DFT results

Within the study of a defect (r2SCAN+rVV10, against HSE06's band edges), interstitial Se in AgCu3In4Te8 (P1) is found to have a defect's formation energy in mid-gap, under the growth that favours it of 1.64 eV and an interstitial's formation energy in mid-gap, from its element of 1.23 eV.
H at an interstitial site (H_i) in Hg2CdTe3 (Cc) was studied in the study of a defect (r2SCAN+rVV10, against HSE06's band edges), where its defect's formation energy in mid-gap, under the growth that favours it equals 1.34 eV.
Within the study of a defect (r2SCAN+rVV10, against HSE06's band edges), K at an interstitial site (K_i) in Mg3Te2Se (Cc) is found to have a defect's formation energy in mid-gap, under the growth that favours it of 1.42 eV and an interstitial's formation energy in mid-gap, from its element of 0.36 eV.
Within the study of a defect (r2SCAN, against HSE06's band edges), F at an interstitial site (F_i) in Al2SnO4 (Ama2) is found to have a defect's formation energy in mid-gap, under the growth that favours it of 0.74 eV and an interstitial's formation energy in mid-gap, from its element of -3.06 eV.
Within the study of a defect (r2SCAN, against HSE06's band edges), Cu at an interstitial site (Cu_i) in orthorhombic perovskite PZO (Pbam) is found to have a defect's formation energy in mid-gap, under the growth that favours it of 1.31 eV and an interstitial's formation energy in mid-gap, from its element of 1.31 eV.
Within the study of a defect (r2SCAN+rVV10, against HSE06's band edges), interstitial C in In3GaSb4 (I-42m) is found to have a defect's formation energy in mid-gap, under the growth that favours it of 4.31 eV and an interstitial's formation energy in mid-gap, from its element of 4.31 eV.
O at an interstitial site (O_i) in Hg3SeS2 (Cc) was studied in the study of a defect (r2SCAN+rVV10, against HSE06's band edges), where its defect's formation energy in mid-gap, under the growth that favours it equals 1.37 eV and its interstitial's formation energy in mid-gap, from its element equals -0.29 eV.
Within the study of a defect (r2SCAN, against HSE06's band edges), interstitial Cl in Hg3CdSe4 (Pmn21) is found to have a defect's formation energy in mid-gap, under the growth that favours it of 0.64 eV and an interstitial's formation energy in mid-gap, from its element of -0.66 eV.
Within the study of a defect (r2SCAN+rVV10, against HSE06's band edges), Co on Si's site in Ag2CdSiTeSe3 (Cm) is found to have a defect's formation energy in mid-gap, under the growth that favours it of 0.92 eV.
Mg at an interstitial site (Mg_i) in coesite (silicon dioxide) was studied in the study of a defect (r2SCAN, against HSE06's band edges), where its defect's formation energy in mid-gap, under the growth that favours it equals 2.21 eV and its interstitial's formation energy in mid-gap, from its element equals 0.40 eV.
Within the study of a defect (r2SCAN, against HSE06's band edges), Zn on As's site in MgAs2 (I4122) is found to have a defect's formation energy in mid-gap, under the growth that favours it of 1.97 eV.
Within the study of a defect (r2SCAN, against HSE06's band edges, with one trapped carrier's self-interaction removed), Li at an interstitial site (Li_i) in Sr3Ga3SbSi2O14 (P321) is found to have a defect's formation energy in mid-gap, under the growth that favours it of 0.44 eV and an interstitial's formation energy in mid-gap, from its element of -1.68 eV.